Computed values

Within r2SCAN+rVV10, free-standing 2H-WSe2 monolayer with an adsorbed Nb atom (remark: the same atoms are lower as another defect; such values missed their lab check) is found to have an E(2+/+) - E_VBM of -0.39 eV, an E_CBM - E(2+/+) of 2.09 eV, an ε(+2/+1) vs. vacuum of -5.73 eV, an E(+/0) - E_VBM of 0.65 eV, an E_CBM - E(+/0) of 1.05 eV and an ε(+1/0) vs. vacuum of -4.70 eV.

the gas-phase proton-transfer reaction Rh(CH2CHCH2)(CO)2 + CH3SH → Rh(CH3S)(CO)2 + CH3CHCH2 was studied in PBE0-D3(BJ)//ωB97X-D3(BJ) (remark: the same calculation in ωB97M-V missed its lab check on activation energies; the saddle lies below the separated products), where its ΔH‡ (298 K, singlet path, vs. separated reactants) equals 15.3 kJ/mol.

wurtzite AlN with Sr on 12.5% of the cation sites and Hf on 12.5% of the cation sites (stress-free, one quasi-random Al36Sr6Hf6N48 cell) was studied in r2SCAN+rVV10, where its effective coordination number of Al equals 3.9, its mean bond length at Al sites equals 1.909 Å, its effective coordination number of Hf equals 4.0, its mean bond length at Hf sites equals 2.056 Å, its effective coordination number of Sr equals 4.1 and its mean bond length at Sr sites equals 2.395 Å.

Within HSE06 (relaxed in HSE06) + transition-state theory with r2SCAN prefactors, a-In-Ga-Zn-O (In:Ga:Zn = 3:1:1) containing an H_i defect (168-atom sample no. 7) (remark: a learned potential made the glass; the activation energy is too high, to judge by measurements) is found to have a log10 of the diffusion pre-exponential factor D0 in cm²/s, charge state +1, 100 to 400 °C of -1.1.

Within r2SCAN molecular dynamics, a primary knock-on oxygen atom in hafnium oxide (monoclinic baddeleyite structure, axes a < b < c, β = 99°, bonded to 3 Hf, 192-atom cell at 0 K, kicked along [0.28 -0.91 -1], 45° from pointing at a bonded neighbour, on a line that passes 0.3 Å from the O atom 2.5 Å ahead, one trajectory after a recoil of 39.1 eV) (remark: the pseudopotentials are a few % off in the closest collision) is found to have a recoil atom displacement after 314.31 fs of 0.14 Å and a recoil atom displacement after 468.05 fs of 0.25 Å.

Within transition-state theory on RPBE, a single Au adatom on Co(0001) under 1.5% of biaxial tension (remark: not checked against measurements) is found to have a surface-diffusion hop rate per path, lowest-barrier direction, 25 °C of 4.5e+10 s⁻¹.

Within DFT-r2SCAN, an O atom (bonded to 1 In and 2 Ga; 2.73 Å from the defect) (the lower in shift of 2 such) at an O vacancy holding two H (charge +2; as one H on metal and a hydroxyl; the missing O was bonded to 1 In, 2 Ga and 1 Zn; nearest metals Ga at 1.8 Å, Ga at 2.3 Å, In at 2.4 Å, Zn at 2.8 Å and Ga at 3.4 Å) in amorphous phase of In-Ga-Zn-O with 2:3:1 cation stoichiometry (remark: not checked against measurements; a learned potential made the glass; without the cell's charged background, about 0.2 eV higher per unit of positive charge; with the core hole its sign may differ) is found to have an initial-state chemical shift of the O 1s binding energy from its mean in the defect-free film of -0.44 eV and an initial-state O 1s core-level binding energy shift relative to the same atom in the defect-free structure of 0.10 eV.

CH3CH(CH3)NH* → CH3CH(CH3)N* + H* on Co/Si-terminated CoSi2(110) was studied in r2SCAN+rVV10//rev-vdW-DF2 (remark: the same calculation in rev-vdW-DF2 missed its lab check), where its intrinsic activation energy of the surface step, from the adsorbed reactant equals 1.17 eV.

An O atom (bonded to 1 In and 2 Zn at 1.90 to 2.15 Å) in amorphous In-Zn oxide (In:Zn = 1:5) (defect-free, quenched sample 6) was studied in r2SCAN with semicore states (remark: such values missed their lab check; a learned potential made the glass), where its ¹⁷O C_Q equals 4.43 MHz.

The reaction SiH2(g) → SiH2* (addition to dangling bonds; the Si atom bridges the two sites) at the two atoms of one dimer (bare Si and bare Si) on otherwise H-covered 3C-SiC(001)-2×1 (1.52 nm² cell) was studied in r2SCAN+rVV10 (remark: not checked against measurements; a structure isn't fully relaxed; other bonds change too; the product isn't quite the equation's), where its ΔE_rxn from the separated reactants to the product equals -4.14 eV.

Within DD-RSH-CAM, a calcium atom occupying a lead lattice site (CaPb) in ordered PbZr0.5Ti0.5O3 (R3m) (on the 3a site with 9 O neighbours at a mean 2.77 Å) (remark: this charge state isn't settled) is found to have a nearest-neighbor Ca-O distance (charge state +4) of 2.39 Å, a displacement of Ca from the lattice site in charge state +4 of 0.19 Å, a nearest-neighbor Ca-O distance (charge state +3) of 2.32 Å, a displacement of Ca from the lattice site in charge state +3 of 0.45 Å, a nearest-neighbor Ca-O distance (charge state 0) of 2.37 Å and a displacement of Ca from the lattice site in charge state 0 of 0.27 Å.

Within ωB97M(2) with measured sublimation enthalpies and rev-vdW-DF2's formation energy of the solid, the reaction 2 Ni(dmap)2(g) + 7 Al(CH3CH(CH2)CH3)3(g) → Ni2Al3(s) + 4 Al(CH3CH(CH2)CH3)2(dmap)(g) + 13 CH3C(CH2)CH3(g) + 13/2 H2(g) (dmap: 1-dimethylamino-2-propoxide) (remark: the same calculation in ωB97M-V missed its lab check) is found to have a ΔH_rxn(298 K) of -1.23 eV.

The reaction Ni(PMe3)* + 2 F* → Ni vacancy + NiF2(PMe3)(g) at a top Ni atom (originally bonded to 5 F) on NiF2(110) (1.20 nm² cell) was studied in ωB97M-V//r2SCAN+rVV10 (remark: not checked against measurements; a structure isn't fully relaxed; another spin state is close in energy), where its E_des of the etch product equals 6.45 eV.

Within transition-state theory on PBEsol, a single W adatom on Ru(0001) with Ge in a quarter of its top layer (remark: not checked against measurements; the added element's arrangement is assumed; the prefactor is assumed, and may be tenfold off) is found to have an adatom-surface atom exchange rate per path at 25 °C of 2.2e-06 s⁻¹, an adatom-surface atom exchange rate per path at 100 °C of 0.014 s⁻¹, an adatom-surface atom exchange rate per path at 250 °C of 330 s⁻¹ and an adatom-surface atom exchange rate per path at 400 °C of 94000 s⁻¹.

The band of the Si-O stretch of OH bonded to Si (mixed with the motion of the slab's own bonds; 4 modes per cell) at the reacting site after the step O-H* + SiMe3Cl → O-SiMe2Cl* + CH4 on α-cristobalite SiO2(101) with a single-silanol density of 4.9 nm⁻² (1.6 nm² cell) was studied in r2SCAN+rVV10 (remark: such values missed their lab check in r2SCAN+rVV10; the product may have lower forms), where its ω_harm (intensity-weighted mean) equals 971 1/cm and its harmonic wavenumber ν̃ of the deuterated analogue (D instead of H) equals 943 1/cm.

The band of the antisymmetric Si-N stretch of NH bonded to two Si (3 modes per cell) at the reacting site before the step N-H* + HfI4 → N-HfI3* + HI on β-Si3N4(0001) with 6.0 NH2/nm² and 6.0 NH/nm² (1.5 nm² cell) was studied in rev-vdW-DF2 (remark: such values missed their lab check in r2SCAN+rVV10; less sure, as it couples to atoms that were held), where its ω_harm (intensity-weighted mean) equals 928 1/cm.